Compound  Symmetry  Theory  Result
trigonal ZrNiAgAl  P-3m1  HSE12s+SOC  electronic density of states near the Fermi level (within about 0.2 eV) 0.424 states/eV per atom
monoclinic Ca3CoO6  C2/m  r2SCAN+rVV10  electronic density of states near the Fermi level (within about 0.2 eV) 0.509 states/eV per atom; spin polarisation of the electronic states near the Fermi level -99.98 %; highest spin magnetic moment among all atomic sites 1.702 μ_B